First-principles data

PBEsol ΔSCF on r²SCAN+rVV10 geometries predicts that a surface Co atom (bonded to 7 Si, and to Cl of the adsorbate; 0.5 Å below the adsorbate-free surface's top heavy atom; one of 2 alike) beside reacted SiCl4 (split into Cl2Si (on Co) and 2 × Cl (on Co and Si)) on (111)-oriented CoSi2 with a bare surface ending in the atomic planes Si, Co, Si (adsorption density 0.91 nm⁻²) (remark: its lab check passed, but had no case like this; its calibration, in a metal, may not carry over; other products may be lower) has an E_B(Co 2p3/2) (E_F = 0, calibrated to one experimental line) of 778.36 eV.

PBEsol ΔSCF on r²SCAN+rVV10 geometries predicts that a surface Co atom (bonded to 9 Co, and to 2 C of the adsorbate; 0.2 Å above the adsorbate-free surface's top heavy atom) beside intact adsorbed acetylacetone (enol) on clean Co(0001) (adsorption density 1.19 nm⁻²) (remark: its lab check passed, but had no case like this; its calibration, in a metal, may not carry over; about the mean of a spin-split line) has an E_B(Co 2p3/2) (E_F = 0, calibrated to one experimental line) of 778.27 eV.